At the r2SCAN+rVV10 level, the (21-30) surface of BaPd3Cu2 [P6/mmm] (remark: perhaps lowered by a distortion) shows a surface energy per unit area of 1.48 J m-2.

At the r²SCAN level, the orthorhombic SiSr2(011) surface [Pnma] shows a surface energy per unit area of 0.64 J m-2.

According to r²SCAN, the Ag2S3(111) surface [Fdd2] has a surface energy per unit area of 0.21 J m-2.

At the r2SCAN+rVV10 level, the (210) surface of KScSe4 [P4/nbm] shows a surface energy per unit area of 0.54 J m-2.

According to r2SCAN+D4, the S2Sb4Te(01-15) surface [R-3m] (remark: perhaps lowered by a distortion) has a surface energy per unit area of 0.31 J m-2.

At the r²SCAN level, the Ca3CuSr(101) surface [P21/m] shows a surface energy per unit area of 0.40 J m-2.

At the r²SCAN level, the (213) surface of Cu2MgSnS4 [I-4] (remark: may be polar) shows a surface energy per unit area of 0.58 J m-2.

According to r²SCAN, the Au3Sb(012) surface [Pmmn] has a surface energy per unit area of 0.47 J m-2.

At the r²SCAN level, the Cu3Se3Tl(11-23) surface [R-3] shows a surface energy per unit area of 0.26 J m-2.

At the r²SCAN level, the BeCo(310) surface [Pm-3m] shows a surface energy per unit area of 2.44 J m-2.

According to r2SCAN+rVV10, the ordered GeTe0.75Se0.25(10-11) surface [R3m] has a surface energy per unit area of 0.35 J m-2.

According to r²SCAN, the (11-20) surface of GdMgPt [P-62m] has a surface energy per unit area of 1.06 J m-2.

According to r2SCAN+U+rVV10, the (20-1) surface of Ti4NbO8 [Cm] has a surface energy per unit area of 0.83 J m-2.

At the r²SCAN level, the CuIn4Pt(101) surface [P4/mmm] shows a surface energy per unit area of 0.84 J m-2.

At the r²SCAN level, the Fe3SiZr2(10-11) surface [P63/mmc] shows a surface energy per unit area of 2.47 J m-2.

According to r²SCAN, the BeCdP4Sn2(114) surface [I-4] (remark: may be polar) has a surface energy per unit area of 0.83 J m-2.